Simulation summary

When a Zn atom (neighbours O at 1.97, 1.98 and 1.98 Å; H at 1.59 Å; nearest metal Zn at 2.84 Å; 1.59 Å from the defect) at an O vacancy holding one H (charge -1; as H on metal; the missing O was bonded to 2 In and 2 Zn; nearest metals In at 1.6 Å, In at 1.9 Å, In at 2.5 Å, Zn at 2.5 Å and Zn at 2.8 Å) in a-In–Ga–Zn–O with cation ratio In:Ga:Zn = 5:1:6 is calculated with r2SCAN (remark: not checked against measurements; a learned potential made the glass; it may ionize in a larger cell; metals trap two of the electrons, and in HSE06 such forms are almost never as stable as charge +1; includes a lasting rearrangement of the glass; without the cell's charged background, about 0.2 eV higher per unit of positive charge; with the core hole its sign may differ), the initial-state Zn 1s binding-energy shift (relative to its element's mean in the defect-free film) is 0.32 eV and the initial-state Zn 1s binding-energy shift (relative to the same atom without the defect) is 0.61 eV.

When one NO molecule in fluorosilicate glass (SiOF) with 7% F (modelled as Si36F8O68) (at one cell's bottleneck, in a ring of 7 Si and 7 O atoms, centred 2.09 Å from the nearest atom of the undisturbed glass, closest contact O to O 2.61 Å) is calculated with rev-vdW-DF2 on r2SCAN+rVV10 geometries (remark: not checked against measurements; the glass is a bond-switching model; the search can miss sites where the gas takes an electron or reacts), the barrier to permeation (highest point of the easiest path through the glass, relative to the free gas) is 0.50 eV and the barrier to diffusion (highest point of the easiest path through the glass, relative to the lowest site) is 0.74 eV.

When the reaction cyclo[CH2CH2CH2CHCHCH]* → chd* + H* on W(110) (chd: 1,3-cyclohexadiene) is calculated with harmonic transition-state theory on rev-vdW-DF2 (remark: this method missed its lab check on barriers), the log10 of the forward rate constant in s⁻¹ (200 °C) is 11.0, the log10 of the forward rate constant in s⁻¹ (300 °C) is 11.4, the log10 of the forward rate constant in s⁻¹ (400 °C) is 11.6 and the log10 of the backward rate constant in s⁻¹ (300 °C, per site at unit coverages) is 6.0.

We ran RPBE on r2SCAN+rVV10 geometries on single Cu atom on freestanding pristine monolayer 1T-SnS2 (remark: not checked against measurements) and found that its barrier to pass through the sheet from where it lands is 2.16 eV.

When the reaction N-H* + MoO2Cl2 → N-MoO2Cl* + HCl at a full inhibitor layer of butanoic acid (bound by nPrCOOH + NH2* → C4H7O2* + NH3; 4.3 per nm²), less one molecule per cell, on amorphous Si3N4 film surface with NH2 and NH site densities of 4.3 and 4.3 nm⁻², respectively (1.16 nm² cell, gas at 10 Pa) is calculated with transition-state theory on optB88-vdW//r2SCAN+rVV10 (remark: not checked against measurements; its edge-sharing tetrahedra may be unusually reactive; one patch of a glass that a learned potential made; the slab has a lower form; with estimated vibrations), the log10 of the net rate per site in s⁻¹, ignoring competing reactions (250 °C) is -5.4, the log10 of the net rate per site in s⁻¹, ignoring competing reactions (400 °C) is -4.4 and the log10 of the net rate per site in s⁻¹, ignoring competing reactions (550 °C) is -3.7.

When interstitial oxygen in amorphous indium gallium zinc oxide (In:Ga:Zn = 1:2:1) is calculated with r2SCAN (remark: a learned potential made the glass; not checked against measurements, and a related check on crystals missed), the standard deviation over sites of the transition level (0/-2) is 0.20 eV and the standard deviation over sites of the transition level above valence band (0/-2) is 0.26 eV.

When the etch step (*O)3SnF + H2O(g) → (*O)2SnF(OH)···*OH (H2O adding across the Sn-O back bond; Sn in place of the reacting Si atom) on (101)-oriented α-cristobalite SiO2 with 4.9 single surface silanol groups per square nanometer (1.63 nm² cell) is calculated with transition-state theory on rev-vdW-DF2//r2SCAN+rVV10 (remark: r2SCAN+rVV10 missed its lab check on barriers), the log10 of the rate of crossing the barrier in s⁻¹ (from the gas at 1 Torr, per free site, 250 °C) is 4.4, the log10 of the rate of crossing the barrier in s⁻¹ (from the gas at 1 Torr, per free site, 600 °C) is 3.5, the log10 of the rate constant of crossing the barrier in s⁻¹ (from the adsorbed state, 25 °C) is 4.6, the log10 of the rate constant of crossing the barrier in s⁻¹ (from the adsorbed state, 250 °C) is 8.3 and the log10 of the rate constant of crossing the barrier in s⁻¹ (from the adsorbed state, 600 °C) is 10.2.

We ran r2SCAN on hexagonal close-packed titanium (remark: not checked against measurements; the lattice has imaginary phonons at 295 K in one or more functionals) and found that its Fermi surface area summed over both spins is 25.7 Å⁻², its mean Fermi velocity is 3.74 ×10⁵ m/s and its density of states at the Fermi level is 0.793 states/(eV atom).